Computed values

| formula | symmetry | case | method | remark | enthalpy of formation [eV/atom] | experimental value |
|---|---|---|---|---|---|---|
| ordered NiGe0.25Si0.75 | Pm, no. 6 | - | r²SCAN | doubtful: it includes the strain energy of another functional's geometry | -0.42 | - |
| ordered Ge0.5Sn0.25Si0.25O2 | P1, no. 1 | (2,2) superlattice | RPBE | - | -1.54 | - |
| In2AlAs2Sb | P3m1, no. 156 | - | optB88-vdW | doubtful: it includes the strain energy of another functional's geometry | -0.23 | - |
| Nb2CO | R-3m | - | MACE-MPA-0 (machine-learned potential) | - | -1.23 | - |
| ordered MnSb0.5As0.5 | P-3m1, no. 164 | (4,4) superlattice | MACE-MPA-0 (machine-learned potential) | - | -0.15 | - |
| PdPtGeSi | Pm, no. 6 | (1,1) superlattice | PW91 | - | -0.49 | - |
| ordered RhSi0.5Ge0.5 | Pmc21, no. 26 | (3,3) superlattice | GGA-PBEsol | - | -0.74 | - |
| cubic CsPbBr3 | Pm-3m, no. 221 | - | GGA-PBEsol | - | -1.40 | - |
| RbAuTe | Pmma, no. 51 | - | GGA-PBEsol | - | -0.62 | - |
| ScVSiGe | Pm, no. 6 | (1,1) superlattice | PET-OMAD-S (machine-learned potential) | - | -0.58 | - |
| InB2P2As | I-4m2 | - | GGA-PBEsol | - | 0.03 | - |
| NiAgCu2Al2 | P4mm, no. 99 | (1,1) superlattice | GGA-PBE | - | -0.23 | - |
| ordered Ta0.5Nb1.5BiP | Pmm2, no. 25 | - | PET-OMAD-S (machine-learned potential) | - | -0.28 | - |
| TiVO4 | Pnc2 | - | r²SCAN | - | -2.98 | - |
| Pd2NiPtGe4 | Pm | 2 + 2 superlattice | GGA-PBEsol | - | -0.47 | - |
| ScGaAl2O6 | Cm, no. 8 | (2,2) superlattice | MACE-MPA-0 (machine-learned potential) | doubtful: it relaxed to a cell whose proportions differ from the given one's by over 8% | -2.93 | - |
| fluorite-type SrCl2 | - | - | PET-MAD-S 1.6 (machine-learned potential) | - | -2.88 | formation enthalpy -828.85 kJ/mol (alpha, single crystal, 298.15 K, solution calorimetry) |
| ordered W0.5Mo0.5PSb0.5As0.5 | Pm, no. 6 | (2,2) superlattice | rSCAN | - | -0.16 | - |
| BaPbHfSnO6 | P4/mmm | 2 + 2 superlattice | SevenNet-0 (machine-learned potential) | - | -2.41 | - |
| CuTaO3 | R-3c, no. 167 | - | LDA | - | -2.36 | - |
| Heusler Co2MnSb | Fm-3m, no. 225 | - | PET-OMat-S (machine-learned potential) | - | -0.09 | - |
| LaRhAs | I41md, no. 109 | - | LAK | doubtful: it includes the strain energy of another functional's geometry | -1.24 | - |
| CsGeI2Br | Pmmm | - | PET-OMat-S (machine-learned potential) | - | -1.01 | - |
| wolframite-type ScNbO4 | P2/c, no. 13 | - | MACE-MPA-0 (machine-learned potential) | - | -3.19 | - |
| ordered PbTe0.5Se0.5 | P4/nmm, no. 129 | - | SevenNet-l3i5 (machine-learned potential) | - | -0.48 | - |
| ordered PdGe0.5Si0.5 | Pmc21, no. 26 | - | rSCAN | doubtful: it includes the strain energy of another functional's geometry | -0.44 | - |
| ordered TiTa0.5Nb0.5SiGe | Pmm2, no. 25 | (2,2) superlattice | GGA-PBE | - | -0.34 | - |
| Al6SnAu | P4/mmm, no. 123 | (1,1) superlattice | r²SCAN | - | 0.07 | - |
| Cd2MnNiO4 | P3m1, no. 156 | (1,1) superlattice | optB88-vdW | not the ground state; doubtful: it includes the strain energy of another functional's geometry | -1.16 | - |
| Zn2PBr | - | two-dimensional (2D) nanosheet | revPBE+D3(BJ) | doubtful: it includes the strain energy of another functional's geometry | -0.26 | - |
| HfZrTi2Si4 | Pm | 1 + 1 superlattice | GGA-PBEsol | - | -0.88 | - |
| YAl2SiGe | P3m1 | 1 + 1 superlattice | PET-OMat-S (machine-learned potential) | - | -0.40 | - |